At the PBEsol level, In3Al3P5Sb (space group #6) shows a calculated largest spacing between adjacent energy levels near the Fermi level of 0.229 eV and a calculated energy separation between the highest filled and lowest empty states of 0.229 eV. At the TM level, neutral interstitial Li (Li_{i}) in ordered Ba0.5Sr0.5Al2O4 (space group #44) (28-atom supercell) shows a calculated largest spacing between adjacent energy levels near the Fermi level of 4.056 eV and a calculated energy separation between the highest filled and lowest empty states of 0.000 eV. In experiments on undoped Ba3V2O8 (rhombohedral, R-3m), the optical gap is 4.0 eV (fundamental absorption boundary, optical absorption). At the GW (G₀W₀@PBE) level, vanadium-site Rh (Rh_{V}) in palmierite-type Ba3V2O8 (substitution level 1/4) shows a calculated largest spacing between adjacent energy levels near the Fermi level of 2.681 eV and a calculated energy separation between the highest filled and lowest empty states of 2.681 eV. Measurements on BiSeI (SbSI type, Pnma) find a band gap of 1.32 eV. At the DD-PBE0 level, BiSeI (space group #11) shows a calculated largest spacing between adjacent energy levels near the Fermi level of 1.875 eV and a calculated energy separation between the highest filled and lowest empty states of 1.875 eV.